First-principles data

compound  symmetry  system  functional  result
C<sub>2</sub>H<sub>7</sub>N<sub>3</sub>O<sub>2</sub>  P-1  -  mBJ  electron effective mass m* 5.39 m_e
Hf<sub>2</sub>ZrTaW<sub>4</sub>Si<sub>4</sub>  Amm2  -  DFT (PBEsol)  average DOS within approximately ±0.4 eV of the Fermi level 0.656 states/eV per atom; arithmetic mean of the Voigt and Reuss shear moduli 115.5 GPa; aggregate Young's modulus Y (VRH) 294.3 GPa; Voigt-Reuss-Hill Poisson ratio ν<sub>VRH</sub> 0.275; polycrystalline P-wave velocity 5.342 km s⁻¹; polycrystalline transverse sound velocity 2.977 km s⁻¹
C18H10Cl2  P-1  at 3 GPa  TASK  calculated lowest direct bandgap 1.321 eV
TaW<sub>6</sub>Mo  P4/mmm  -  r2SCAN+rVV10  formation energy from the elements -0.06 eV atom⁻¹
CoPtPdNi<sub>5</sub>  P4/mmm  -  DFT-LDA  magnetic moment 0.69 μB/atom
Au3AgSn3  Cm  +1% biaxial strain in the (100) plane, other dimensions held  DFT-LDA  average DOS within approximately ±0.2 eV of the Fermi level 0.379 states/eV per atom
Fe<sub>6</sub>GaSi  R-3m  -  PET-OMat-S (machine-learned potential)  formation energy from the elements -0.19 eV atom⁻¹
MnNi<sub>2</sub>  C2/m  +2.25% strain applied along the [010] axis  PET-OMat-S (machine-learned potential)  V/N 10.8 Å^3/atom